First-principles data

Q: What does RPBE-D3//r²SCAN+rVV10 give for N₂H₄ adsorbate on a clean MgO(100) substrate (molecularly adsorbed at 0.71 per nm²)?
A: The adsorption energy (negative if bound) is -0.87 eV.